r2SCAN+U run on Al2 Ge1 Ni1 O6 (R3) finished: bulk modulus = 238 GPa
r2SCAN meta-GGA run on MoGaAl (Amm2) finished: bulk modulus = 161 GPa
r2SCAN meta-GGA run on In1 Li3 O8 V2 (C2/m) finished: bulk modulus = 81 GPa
r2SCAN meta-GGA run on HT-TiPtGe (Pnma) finished: bulk modulus = 187 GPa